Calculated properties

Q: What does DFT (r2SCAN) give for a two-dimensional GeSe monolayer with the SnS-type lattice (at -2% strain along the armchair axis with the other axis held, in a form with no polar shift, on the polar form's lattice) (remark: not checked against measurements; the gap closes away from the polar form, so it's sensitive to the k-mesh)?
A: The ΔE vs. the polar structure is 619.91 meV per 4-atom cell.

Task: estimate the HSE06 on r²SCAN+rVV10 geometries result for a two-dimensional SnSe monolayer with the SnS-type lattice (at +4% strain along the zigzag axis with the other axis held, in a form with no polar shift, on the polar form's lattice) (remark: not checked against measurements).
Answer: ΔE vs. the polar structure 79.71 meV per 4-atom cell

Task: estimate the r²SCAN+rVV10 result for an SnS-type monolayer of SnTe (in a form with the polar displacement turned along the zigzag axis, on the polar form's lattice) (remark: not checked against measurements).
Answer: ΔE vs. the polar structure 10.71 meV per 4-atom cell

Q: What does DFT (r2SCAN) give for a two-dimensional GeS monolayer with the SnS-type lattice (at -2% strain along the armchair axis with the other axis held, in a form with the polar displacement turned along the zigzag axis, on the polar form's lattice) (remark: not checked against measurements)?
A: The ΔE vs. the polar structure is 861.16 meV per 4-atom cell.

Task: estimate the r²SCAN+rVV10 result for a single layer of SnS-type SnS (at +1% biaxial strain, in a form with the cell's two metals shifted opposite ways, on the polar form's lattice) (remark: not checked against measurements).
Answer: ΔE vs. the polar structure 81.90 meV per 4-atom cell